With r²SCAN, we obtain for Rb2KTaO8 (space group I-42m) an electron band mass of 1.48 mₑ.

Calculations on ordered Mg0.5Zn0.5O (space group Cm) with LDA yield an electron band mass of 0.27 mₑ.

Calculations on SnZn2S3 (space group P3m1) with GGA-PBEsol yield an electron band mass of 0.61 mₑ.

Calculations on NaCl-type SrS (under an applied pressure of 3 GPa) with r²SCAN yield an electron band mass of 0.40 mₑ.

Calculations on Cs2HfF6 (space group P-3m1) with LDA yield an electron band mass of 0.83 mₑ.

With GGA-PBEsol, we obtain for ZrHfSiO6 (space group P2) (+3% uniaxial strain along [010]) an electron band mass of 0.63 mₑ.

Calculations on Ba2ZrTiO6 (space group P4/mmm) with GGA-PBE (remark: doubtful) yield an electron band mass of 0.67 mₑ.

Calculations on B3AlN2P2 (space group P3m1) with GGA-PBEsol yield an electron band mass of 0.47 mₑ.

With PBE+D3(BJ), we obtain for K2Li2TeSe3 (space group P3m1) (at 0.5 GPa) an electron band mass of 0.31 mₑ.

Calculations on Ta3VO10 (space group Amm2) with GGA-PBE (remark: doubtful) yield an electron band mass of 1.36 mₑ.

With GGA-PBE, we obtain for La2YLuO6 (space group P3m1) an electron band mass of 1.09 mₑ.

Calculations on HfZrTi2S8 (space group Pm) with GGA-PBEsol yield an electron band mass of 0.39 mₑ.

With LDA, we obtain for HfSn2SiO8 (space group Cmm2) (-2.25% uniaxial strain along [010]) an electron band mass of 0.32 mₑ.

With rev-vdW-DF2, we obtain for ordered In0.25Ga0.75Se0.75S0.25 (space group P3m1) (under an applied pressure of 6 GPa) (remark: doubtful) an electron band mass of 0.11 mₑ.

With GGA-PBE, we obtain for orthorhombic ZnSiN2 (space group Pna2_1) (-1.5% uniaxial deformation along [100]) an electron band mass of 0.37 mₑ.

With GFN1-xTB (tight binding), we obtain for HfSi6C7 (space group R3m) (remark: doubtful) an electron band mass of 5.35 mₑ.